1. HfWO₅ [Pm, #6], [010]–[001] shear strain: +2.4%: AM05 theoretical direct band gap 1.794 eV